Calculated properties

When a (11-20) surface slab of barium aluminum tin hydride BaAlSnH (thickness ≈ 11 Å, indices referred to the ordered cell, F substituted for the outermost H) is calculated with HSE06, the E<sub>vac</sub> − E<sub>VBM</sub> is 4.09 eV.
When a (010) slab of ordered Sc<sub>0.5</sub>In<sub>0.5</sub>N (Pmc2<sub>1</sub>, #26) (t<sub>film</sub> = 12.2 Å) is calculated with TASK, the E<sub>vac</sub> − E<sub>VBM</sub> is 5.12 eV.
We ran PBEsol on a (010) slab of InGaB<sub>2</sub>As<sub>4</sub> (P1, #1) (t<sub>film</sub> = 3.7 Å) and found that its E<sub>vac</sub> − E<sub>VBM</sub> is 5.21 eV.
We ran PBEsol on a (110) slab of intermetallic BaCuBi (I4<sub>1</sub>md, #109) (t<sub>film</sub> = 6.6 Å) and found that its E<sub>vac</sub> − E<sub>VBM</sub> is 3.52 eV.